First-principles data

Compound; Symmetry; Functional; Result
cesium bismuth manganese selenide (CsBiMnSe3); No. 63; r2SCAN+rVV10; volume 31.3 Å³/atom
Rh2Zn intermetallic; No. 12; r2SCAN meta-GGA; "reflectivity at 450 nm 66 %; reflectivity at 550 nm 68 %; reflectivity at 633 nm 68 %; reflectivity at 650 nm 69 %"